According to r2SCAN molecular dynamics, one impact of a neutral 8 eV He atom on adsorbate-free W(100) (normal incidence, impact parameters 1.87 and 1.94 Å to two top-layer W atoms, slab at 0 K, depth measured from the topmost host atom, positive inward) (remark: one trajectory, not a mean) has an instantaneous penetration depth of the projectile at 0.7 fs of -2.97 Å, an instantaneous penetration depth of the projectile at 4 fs of -2.32 Å, an instantaneous penetration depth of the projectile at 7.4 fs of -1.67 Å, an instantaneous penetration depth of the projectile at 11 fs of -1.03 Å, an instantaneous penetration depth of the projectile at 15.1 fs of -0.39 Å and an instantaneous penetration depth of the projectile at 21.1 fs of 0.19 Å.